Within r2SCAN, CaLaAuSe₃ [P2₁/m] is found to have a band gap E_g neglecting spin-orbit coupling (r2SCAN) of 0.11 eV.

Within r2SCAN, Na₂MgThS₄ [P2/m] is found to have a band gap E_g neglecting spin-orbit coupling (r2SCAN) of 2.69 eV.

Within r2SCAN, CsAgTe [P-6m2] is found to have a band gap E_g neglecting spin-orbit coupling (r2SCAN) of 0.94 eV.

SrAlIO₆ [P-31c] was studied in r2SCAN, where its band gap E_g neglecting spin-orbit coupling (r2SCAN) equals 3.77 eV.

Within r2SCAN, C12H9BrN2 [P-1] is found to have a band gap E_g neglecting spin-orbit coupling (r2SCAN) of 2.26 eV.

SrAu2F8 [Pnnm] was studied in r2SCAN, where its band gap E_g neglecting spin-orbit coupling (r2SCAN) equals 3.05 eV.

AgZn2AlSe4 [I-42m] was studied in r2SCAN, where its band gap E_g neglecting spin-orbit coupling (r2SCAN) equals 1.66 eV.

C8H16Au2N8Zn [C2/m] was studied in r2SCAN, where its band gap E_g neglecting spin-orbit coupling (r2SCAN) equals 2.12 eV.

Within r2SCAN, Pt₂Sc₂O₇ [Fd-3m] is found to have a band gap E_g neglecting spin-orbit coupling (r2SCAN) of 2.18 eV.

Within r2SCAN, Sr₁₀Al₂ClF₂₅ [Fd-3m] is found to have a band gap E_g neglecting spin-orbit coupling (r2SCAN) of 7.41 eV.

Pt₂As₂O₇ [Fd-3m] was studied in r2SCAN, where its band gap E_g neglecting spin-orbit coupling (r2SCAN) equals 1.17 eV.

Within r2SCAN, NaLiTa₂Se₄ [P-3m1] is found to have a band gap E_g neglecting spin-orbit coupling (r2SCAN) of 0.72 eV.

Within r2SCAN, Ba₅(AsO₄)₃Cl apatite is found to have a band gap E_g neglecting spin-orbit coupling (r2SCAN) of 5.06 eV.

Within r2SCAN, Cs2Ag2CaCl6 [C2/m] is found to have a band gap E_g neglecting spin-orbit coupling (r2SCAN) of 3.53 eV.

Li₂TaSbO₆ [R3] was studied in r2SCAN, where its band gap E_g neglecting spin-orbit coupling (r2SCAN) equals 3.85 eV.

RbK₃(NO₃)₄ [R32] was studied in r2SCAN, where its band gap E_g neglecting spin-orbit coupling (r2SCAN) equals 3.63 eV.

Within r2SCAN, CuP4N7 [Pmn21] is found to have a band gap E_g neglecting spin-orbit coupling (r2SCAN) of 3.18 eV.

As measured, CdGa2S4 (I-4) has a band gap of 3.44 eV (single crystal, photoelectric measurements). Within r2SCAN, defect chalcopyrite CdGa2S4 [I-4] is found to have a band gap E_g neglecting spin-orbit coupling (r2SCAN) of 2.73 eV.

Within r2SCAN, ZnBeS2 [Cm] is found to have a band gap E_g neglecting spin-orbit coupling (r2SCAN) of 3.83 eV.

RbAlTi₂O₆ [C2/c] was studied in r2SCAN, where its band gap E_g neglecting spin-orbit coupling (r2SCAN) equals 3.69 eV.

Within r2SCAN, Cs₄Au₂BiSb [Amm2] is found to have a band gap E_g neglecting spin-orbit coupling (r2SCAN) of 1.28 eV.

Within r2SCAN, C₃₈H₂₀N₄O₂ [P-1] is found to have a band gap E_g neglecting spin-orbit coupling (r2SCAN) of 0.91 eV.

Experiment gives AlPO4 (phase not stated) an optical gap of 8.1 eV. low-cristobalite AlPO₄ was studied in r2SCAN, where its band gap E_g neglecting spin-orbit coupling (r2SCAN) equals 6.31 eV.

Cs₂Rb₃InCl₆ [C2/m] was studied in r2SCAN, where its band gap E_g neglecting spin-orbit coupling (r2SCAN) equals 3.84 eV.

W₃MoSe₂S₆ [P3m1] was studied in r2SCAN, where its band gap E_g neglecting spin-orbit coupling (r2SCAN) equals 0.75 eV.

Within r2SCAN, C₆H₅IO [P2₁/c] is found to have a band gap E_g neglecting spin-orbit coupling (r2SCAN) of 2.47 eV.

Within r2SCAN, YZnCl5 [C2/c] is found to have a band gap E_g neglecting spin-orbit coupling (r2SCAN) of 4.75 eV.

Rb₂PdBr₂Cl₂ [Cmmm] was studied in r2SCAN, where its band gap E_g neglecting spin-orbit coupling (r2SCAN) equals 1.56 eV.

Within r2SCAN, TiTeO3F2 [P21/m] is found to have a band gap E_g neglecting spin-orbit coupling (r2SCAN) of 3.35 eV.

Within r2SCAN, C₂₄H₃₀N₄NiO₂ [P-1] is found to have a band gap E_g neglecting spin-orbit coupling (r2SCAN) of 2.04 eV.

Within r2SCAN, C₁₈H₁₆N₁₄O₂Zn [P-1] is found to have a band gap E_g neglecting spin-orbit coupling (r2SCAN) of 3.28 eV.

KSrI₂Br [Cmcm] was studied in r2SCAN, where its band gap E_g neglecting spin-orbit coupling (r2SCAN) equals 4.23 eV.